Simulation summary

Crystal	Case	Method	Remark	log10 of the defect diffusion coefficient in cm²/s for charge state +1 at 100 °C
H_i in a-In-Ga-Zn-O (In:Ga:Zn = 2:1:2)	mean over samples	DD-PBE0 + transition-state theory with r2SCAN prefactors	a learned potential made the glass; the activation energy is too high, to judge by measurements	-18.2